Ta-V-Co compound Ta$_5$VCo$_{10}$ (space group #71)
functional: DFT (PBEsol)
mean atomic volume: 12.4 Å^3/atom

Ac$_2$HfN$_2$Te$_2$ (space group #139)
functional: r2SCAN meta-GGA
strong optical absorption onset E$_{onset}$ at 10 μm⁻¹: 2.300 eV
reflectance at 589 nm: 30.43 %
RI at 589 nm: 3.424
Im(ñ) at 589 nm: 0.337
RI at 193 nm: 1.991
Im(ñ) at 193 nm: 2.182

rubidium zinc arsenide (RbZn$_4$As$_3$) (space group #123)
functional: DFT-LDA
remark: doubtful: differences from other cells or methods may come from unequal k-meshes, smearings or other settings
lowest zone-center optical phonon frequency (negative if imaginary): -25.40 cm-1

double perovskite Sr$_2$AlNbO$_6$
functional: DFT (PBEsol)
mean atomic volume: 11.7 Å^3/atom

NaBSe$_2$ (space group #122)
functional: DFT (PBEsol)
remark: doubtful
m$_e$*: 0.64 m0

vanadium telluride (VTe$_2$) (space group #160)
functional: LDA (VWN)
remark: doubtful: differences from other cells or methods may come from unequal k-meshes, smearings or other settings
N(E) within ~0.2 eV of E$_F$: 0.758 states/eV per atom
spin polarization near E$_F$: -23.34 %
max. atomic spin moment m$_s$: 0.619 μB

SrAu$_2$GeS$_2$Se$_2$ (space group #1)
functional: SevenNet-0 (machine-learned potential)
remark: doubtful: it relaxed to a cell whose proportions differ from the given one's by over 8%
S-wave velocity of the polycrystalline material: 0.783 km s⁻¹
Θ$_D$ (elastic): 83.04 K

Sr2CN2F2 (space group P-3m1)
functional: r2SCAN meta-GGA
formation energy from the elements: -2.42 eV atom⁻¹

Ta3NbRu2 (space group C2/m)
functional: r2SCAN meta-GGA
formation energy from the elements: -0.31 eV atom⁻¹

cesium lithium yttrium iodide (Cs$_2$LiYI$_6$) (space group #225), -1% axial strain in the [110] direction
functional: HSE06 hybrid DFT
remark: doubtful
directional harmonic mean hole mass ⟨1/m$_h$*⟩⁻¹: 0.895 m0

U-Pt compound UPt (space group #63), +2.4% (001) biaxial strain
functional: DFT (PBEsol)
lattice strain perpendicular to the (001) planes: -3.516 %

Hf3Cr2C4N (space group R3m)
functional: r2SCAN meta-GGA
remark: doubtful
mean atomic volume: 11.1 Å^3/atom